Calculated properties

According to r2SCAN + SOC, RbLi2BiCl6 [R-3] has a valence-band spin splitting Δv of 0.00 meV, a VB spin-splitting coefficient α of 0.00 eV Å, a CB spin splitting of 0.00 meV and a linear spin-splitting coefficient of the conduction band of 0.00 eV Å.

According to r2SCAN + SOC, C10H10CoI [Cmcm] has a valence-band spin splitting Δv of 0.00 meV, a VB spin-splitting coefficient α of 0.00 eV Å, a CB spin splitting of 0.00 meV and a linear spin-splitting coefficient of the conduction band of 0.00 eV Å.

At the r2SCAN + SOC level, Rb2SbCl3F2 [P-1] shows a valence-band spin splitting Δv of 0.00 meV, a VB spin-splitting coefficient α of 0.00 eV Å, a CB spin splitting of 0.00 meV and a linear spin-splitting coefficient of the conduction band of 0.00 eV Å.

At the r2SCAN + SOC level, KGeH3 [P21/m] shows a valence-band spin splitting Δv of 0.00 meV, a VB spin-splitting coefficient α of 0.00 eV Å, a CB spin splitting of 0.00 meV and a linear spin-splitting coefficient of the conduction band of 0.00 eV Å.

At the r2SCAN + SOC level, CsCdScF6 [Imma] shows a valence-band spin splitting Δv of 0.00 meV, a VB spin-splitting coefficient α of 0.00 eV Å, a CB spin splitting of 0.00 meV and a linear spin-splitting coefficient of the conduction band of 0.00 eV Å.

According to r2SCAN + SOC, CsCaHfF7 [Cmcm] has a valence-band spin splitting Δv of 0.00 meV, a VB spin-splitting coefficient α of 0.00 eV Å, a CB spin splitting of 0.00 meV and a linear spin-splitting coefficient of the conduction band of 0.00 eV Å.

At the r2SCAN + SOC level, Ba3Al(BO3)3 [R-3] shows a valence-band spin splitting Δv of 0.00 meV, a VB spin-splitting coefficient α of 0.00 eV Å, a CB spin splitting of 0.00 meV and a linear spin-splitting coefficient of the conduction band of 0.00 eV Å.

According to r2SCAN + SOC, Ba6As2PCl3 [C2/m] has a valence-band spin splitting Δv of 0.00 meV, a VB spin-splitting coefficient α of 0.00 eV Å, a CB spin splitting of 0.00 meV and a linear spin-splitting coefficient of the conduction band of 0.00 eV Å.

At the r2SCAN + SOC level, C17H15BrO2S [P-1] shows a valence-band spin splitting Δv of 0.00 meV, a VB spin-splitting coefficient α of 0.00 eV Å, a CB spin splitting of 0.00 meV and a linear spin-splitting coefficient of the conduction band of 0.00 eV Å.

According to r2SCAN + SOC, BeSeO4·4H2O [Cmce] has a valence-band spin splitting Δv of 0.00 meV, a VB spin-splitting coefficient α of 0.00 eV Å, a CB spin splitting of 0.00 meV and a linear spin-splitting coefficient of the conduction band of 0.00 eV Å.

According to r2SCAN + SOC, FrZnF3 [Pm-3m] has a valence-band spin splitting Δv of 0.00 meV, a VB spin-splitting coefficient α of 0.00 eV Å, a CB spin splitting of 0.00 meV and a linear spin-splitting coefficient of the conduction band of 0.00 eV Å.

According to r2SCAN + SOC, AsPO5 [C2/c] has a valence-band spin splitting Δv of 0.00 meV, a VB spin-splitting coefficient α of 0.00 eV Å, a CB spin splitting of 0.00 meV and a linear spin-splitting coefficient of the conduction band of 0.00 eV Å.